DFT results

| Formula | Symmetry | Functional | Result | experiment |
|---|---|---|---|---|
| rock-salt chromium mononitride | Fm-3m | r2SCAN meta-GGA | ρ_calc 6.17 g/cm^3; energy relative to competing phases -318 meV atom⁻¹; cohesive energy of the solid 5.00 eV atom⁻¹ | density 6.14 g/cm³ (cubic, theoretical), cohesive energy 5.14 eV per atom (NaCl type) |
| double perovskite CoCa2TeO6 | - | r2SCAN+U | ρ_calc 5.11 g/cm^3; energy relative to competing phases -16 meV atom⁻¹ | - |